[DFT-PBEsol] Sc2S2Se [Immm], -1% [001] uniaxial strain: strain energy = 0.522 meV/atom, stress along the uniaxial loading direction (positive for tension) = -0.656 GPa
[optPBE-vdW] MgCd3SeTe3 [Pmm2]: v_t (polycrystal) = 1.597 km s⁻¹, Debye temperature Θ_D from the average sound velocity = 164.6 K